When hafnia (Pca2<sub>1</sub>, no. 29) is calculated with PBE, the density is 10.21 g/cm3, the average distance from each atom to its closest neighbor is 2.074 Å, the a-axis length is 5.294 Å, the b lattice parameter is 5.069 Å, the c lattice constant is 5.101 Å and the d<sub>min</sub>(Hf–any atom) is 2.045 Å. When HfO2 (tetragonal, P42/nmc) is measured, the density is 10 g/cm³ (high-temperature form). When GeSi<sub>2</sub>O<sub>6</sub> (C222, no. 21) (+3% strain applied along the [001] axis) is calculated with PBEsol, the atomic volume is 14.6 A^3/atom. We ran r²SCAN on HfZr3O8 (C2/m) and found that its E<sub>form</sub> is -3.77 eV/atom. We ran LDA on Ti<sub>2</sub>Mo<sub>2</sub>CN (I-4m2, no. 119) and found that its atomic volume is 12.2 A^3/atom. We ran LDA on Hf<sub>2</sub>Ti<sub>2</sub>CN<sub>3</sub> (R3m, no. 160) and found that its atomic volume is 10.4 A^3/atom. We ran PBE on FeCo<sub>2</sub>B (Pnma, no. 62) and found that its near-Fermi-level density of states (DOS, window half-width ≈ 0.4 eV) is 0.919 states/eV per atom, its spin polarisation near the Fermi level is -51.77 % and its largest on-site spin moment is 2.326 μB. We ran r2SCAN+rVV10 on Ti2IrPtSi4 (Pm) and found that its near-Fermi-level density of states (DOS, window half-width ≈ 0.2 eV) is 0.404 states/eV per atom. We ran LDA on 3C-gallium(III) phosphide (-2% isotropic strain within the (110) plane) and found that its hole eff. mass (directional harmonic avg.) is 0.209 m_0, its energy difference ΔE with respect to the unstrained lattice is 9.856 meV per atom and its half-trace of the in-plane stress tensor (compression negative) is -4.080 GPa. As measured, unstrained GaP (F-43m) has a hole mass of 0.5 m_e (mean value). We ran PBE+D3(BJ) on NbWSSe3 (P3m1) (+3% biaxial strain in the (0001) plane, other dimensions held) and found that its average distance from each atom to its closest neighbor is 2.541 Å, its distance from sulfur to the closest atom in its first coordination shell is 2.475 Å and its longest S bond length in the first coordination shell is 2.475 Å. When ordered Ge<sub>0.5</sub>Si<sub>0.5</sub>O<sub>2</sub> (Cmmm, no. 65) is calculated with rigid-ion Morse (force field), the B<sub>0</sub> is 295 GPa. When ZrHf<sub>2</sub>Nb<sub>2</sub>N<sub>5</sub> (Imm2, no. 44) is calculated with PBE, the near-Fermi-level density of states (DOS, window half-width ≈ 0.2 eV) is 0.402 states/eV per atom. We ran PBE on Ni2AlO4 (Fd-3m) and found that its B<sub>0</sub> is 198 GPa. We ran PBEsol on RuNbO<sub>4</sub> (I-4m2, no. 119) and found that its minimum optical phonon frequency ω<sub>min</sub> at the Γ point (imaginary modes negative) is -135.6 1/cm. When cubic perovskite cesium cadmium fluoride is calculated with PBE+D4, the effective mass of electrons is 0.41 m_0. When Cs2TeCl3I3 (R3m) is calculated with r²SCAN, the effective mass of electrons is 0.48 m_0. When Pd<sub>2</sub>Ge (Pnma, no. 62) is calculated with PET-OMat-S (machine-learned potential), the atomic volume is 15.5 A^3/atom.